First-principles data

| formula | symmetry | case | functional | remark | result |
|---|---|---|---|---|---|
| AlI* → Al* + I* on Al-terminated Ni2Al3(10-11) | - | - | RPBE//rev-vdW-DF2 | this method puts whole depositions too far uphill | energy of reaction with all species adsorbed separately -0.24 eV |
| wurtzite AlN | P63mc | Zr on Al's site next to interstitial H, charge +1, spin 1/2, about Cs symmetry, nucleus: N with 4 Al at 1.89 to 1.90 Å, 2.29 Å from the atom with the most spin | r²SCAN on HSE06 geometries | this charge is never the stable one | e²Qq/h (¹⁴N) -0.10 MHz; N↑ − N↓ in the atom's Voronoi cell 0.069 electrons |
| bixbyite indium oxide | Ia-3 | Sn-Mg pair (Sn_In–Mg_In), charge +1, spin 1/2, on the In site with 6 O at a mean 2.18 Å and the In site with 6 O at a mean 2.19 Å, about C1 symmetry, nucleus: O with 1 Mg at 2.09 Å and 3 In at 2.20 to 2.25 Å, 2.55 Å from the atom with the most spin | PBEsol on HSE06 geometries | - | isotropic part of the ¹⁷O hyperfine tensor -18.5 MHz; ¹⁷O anisotropic HFCC A_aniso (A∥ = A_iso + 2A_aniso) -33.6 MHz; ¹⁷O quadrupole coupling constant -3.08 MHz; N↑ − N↓ in the atom's Voronoi cell 0.217 electrons |
| a Si dangling bond (backed by two Si and one O) near the interface of HfO2 on Si(001) | - | 0.6 Å into the Si from interface 2, the lower (001) face of Si against HfO2, total charge 0, reaction: among the atoms of Si-F + H2O, a step that breaks Si-F, Hf-O, O-Hf, Hf-O and O-H and forms Si-O, O-Hf, O-H, Hf-F and Hf-O | RPBE | one path at one site in one model; an end point may not be fully relaxed; not checked against measurements | initial-state energy relative to the isolated neutral passivated site and gas-phase H2O -0.18 eV |